{"formula": "tetragonal Sn2Nb2ZrHf", "sg": "I4mm, No. 107", "case": "aluminum substitutional on tin (next to 4 Hf, 4 Nb and 1 Zr), 1 in 10", "xc": "r2SCAN+rVV10+SOC", "density of states within about 0.4 eV of the Fermi level [states/eV per atom]": 0.596}
{"formula": "AgCo3CuAl3", "sg": "P4mm", "xc": "EV93", "net moment [μB per atom]": 0.50}
{"formula": "hexagonal GaCoY(10-10) slab", "sg": "P-62m, No. 189", "case": "17.9 Å film", "xc": "r2SCAN", "calculated band gap [eV]": 0.00}
{"formula": "V3Cr3Ge2", "sg": "R32", "case": "(10-10) surface, 9.4 Å film", "xc": "LDA", "density of states within about 0.2 eV of the Fermi level [states/eV per atom]": 0.963}
{"formula": "InAl3P4", "sg": "R3m", "case": "Tl substituting for In, 1 in 4", "xc": "DD-r2SCANH", "calculated widest gap near the Fermi level [eV]": 1.964, "calculated gap between filled and empty levels [eV]": 1.964}
{"formula": "In5Ga2As7", "sg": "P1", "case": "neutral Ga vacancy (site 2 of 2), 28-atom cell, from the pure elements", "xc": "PBEsol", "defect formation energy [eV]": 3.12}
{"formula": "Nb3WMo6", "sg": "P21/m", "case": "(010) surface, 8.9 Å film", "xc": "PBEsol", "work function [eV]": 4.54}
{"formula": "tetragonal Zn4HfSc3", "sg": "P4/mmm, No. 123", "case": "neutral scandium vacancy defect (site 1 of 2), 32-atom cell, from the pure elements", "xc": "BEEF-vdW", "remark": "doubtful: it includes the strain energy of another functional's geometry", "defect formation energy [eV]": 1.83}
{"formula": "Au7AgIn2Sb2", "sg": "C2/m", "case": "Bi substituting for Sb, 1 in 4", "xc": "r2SCAN", "density of states within about 0.4 eV of the Fermi level [states/eV per atom]": 0.396}
{"formula": "monoclinic UB2O6 (uranyl metaborate)", "sg": "C2/c, No. 15", "case": "two-dimensional structure, 2 layers", "xc": "HSE12s", "remark": "doubtful", "mean electron mass [electron masses]": 6.81}
{"formula": "hexagonal InNb4C2Se(11-20) slab", "sg": "P-6m2, No. 187", "case": "6.5 Å film", "xc": "r2SCAN", "calculated band gap [eV]": 0.00}
{"formula": "trigonal Al3GaSc2N6", "sg": "P3m1, No. 156", "case": "sulfur substitutional on nitrogen (site 5 of 6), 1 in 24", "xc": "r2SCAN", "calculated widest gap near the Fermi level [eV]": 1.560, "calculated gap between filled and empty levels [eV]": 0.000}
{"formula": "tetragonal Zn3CdS2Se2", "sg": "P-4m2, No. 115", "case": "phosphorus substitutional on sulfur, 1 in 8", "xc": "r2SCAN", "substitution energy [eV]": 2.40}
{"formula": "rhombohedral FeNaK3Cl6", "sg": "R-3c, No. 167", "case": "strontium substitutional on potassium, 1 in 12", "xc": "HSE06", "remark": "doubtful: the cells may differ in a second way, such as a distortion that only some of them made, so their differences needn't come from the stated change", "calculated widest gap near the Fermi level [eV]": 1.889}
{"formula": "Ta7NbN4", "sg": "P3m1", "case": "neutral Ta vacancy (site 6 of 7), 48-atom cell, from the pure elements", "xc": "BEEF-vdW", "remark": "doubtful: it includes the strain energy of another functional's geometry", "defect formation energy [eV]": 2.20}
{"formula": "monoclinic GaAl3InSb5", "sg": "Cm, No. 8", "xc": "GW (G0W0 from r2SCAN)", "onset of strong absorption (10 per μm) [eV]": 2.461, "reflectance at 589 nm [%]": 35.49, "refractive index at 589 nm": 3.935, "refractive index at 193 nm": 0.997, "extinction coefficient at 193 nm": 2.559}
{"formula": "Heusler AlCu2Ti", "case": "manganese substitutional on titanium, 1 in 8", "xc": "r2SCAN+rVV10", "density of states within about 0.4 eV of the Fermi level [states/eV per atom]": 0.371, "spin polarisation near the Fermi level [%]": 8.28, "net spin moment of the cell [μB]": 4.811, "largest spin moment on one atom [μB]": 3.968}
{"formula": "monoclinic Pd5Te", "sg": "C2/m, No. 12", "xc": "PBEsol", "mean distance from Pd to its 12 nearest neighbours [Å]": 2.802}
{"formula": "tetragonal Co3Ir4Fe", "sg": "I4/mmm, No. 139", "case": "neutral iron-on-iridium antisite, 32-atom cell", "xc": "r2SCAN", "mean outward shift of the defect site's first shell of neighbours [Å]": -0.013, "largest shift of a host atom [Å]": 0.032}
{"formula": "TiPtAu", "sg": "P4/nmm", "case": "(001) surface, 8.5 Å film", "xc": "HSE06", "calculated band gap [eV]": 0.00}
{"formula": "Hg5Mn2", "case": "slab model of the (100) surface, about 10 Å thick, with Cd for the outermost Hg", "xc": "r2SCAN", "remark": "doubtful", "work function [eV]": 4.00}
{"formula": "tetragonal Ga2Zn2Y", "sg": "P4/nmm, No. 129", "xc": "HSE06", "density of states within about 0.4 eV of the Fermi level [states/eV per atom]": 0.213}
{"formula": "triclinic Ga5HfMg2", "sg": "P-1, No. 2", "case": "neutral hafnium vacancy defect, 32-atom cell", "xc": "HSE06", "density of states within about 0.4 eV of the Fermi level [states/eV per atom]": 0.316}
{"formula": "monoclinic Tl2Ag2USe4(010) slab", "sg": "C2/m, No. 12", "case": "6.3 Å film", "xc": "r2SCAN", "remark": "doubtful: it includes the strain energy of another functional's geometry", "surface energy [J/m²]": 0.61}
{"formula": "YGaF6", "sg": "Fm-3m", "case": "(001) surface, 8.1 Å film", "xc": "HSE06", "mean distance to the nearest neighbour [Å]": 1.916, "distance between the film's outermost nuclei [Å]": 8.015, "shortest distance between two atoms [Å]": 1.750}
{"formula": "trigonal SnGe5", "sg": "P-3m1, No. 164", "case": "neutral tin vacancy defect, 36-atom cell, Ge-rich", "xc": "r2SCAN+SOC", "remark": "doubtful: it includes the strain energy of another functional's geometry", "defect formation energy [eV]": 0.31}
{"formula": "Hf2CrRh", "sg": "P4/mmm", "case": "(110) surface, 9.0 Å film", "xc": "r2SCAN", "calculated band gap [eV]": 0.00}
{"formula": "tetragonal Co2HfB2", "sg": "I4/mmm, No. 139", "case": "rhodium substitutional on cobalt, 10% Rh", "xc": "HSE06", "density of states within about 0.4 eV of the Fermi level [states/eV per atom]": 0.241}
{"formula": "iron metagermanate clinopyroxene(110) slab", "case": "13.0 Å film", "xc": "PBEsol+DMFT", "largest lasting moment of a d shell in the paramagnet [μB]": 3.863, "largest instantaneous moment of a d shell [μB]": 3.883}
{"formula": "FePtNi2", "sg": "I4/mmm", "case": "neutral Fe vacancy, 32-atom cell, from the pure elements", "xc": "PBEsol", "defect formation energy [eV]": 1.81}
{"formula": "monoclinic Sn2Cd2PSb3", "sg": "C2, No. 5", "case": "bismuth substitutional on cadmium, 8.33% Bi", "xc": "HSE06", "calculated widest gap near the Fermi level [eV]": 0.545, "calculated gap between filled and empty levels [eV]": 0.000}
{"formula": "triclinic SnGaBa2P", "sg": "P-1, No. 2", "case": "neutral hydrogen interstitial, 30-atom cell", "xc": "SG4", "calculated gap between filled and empty levels [eV]": 0.000}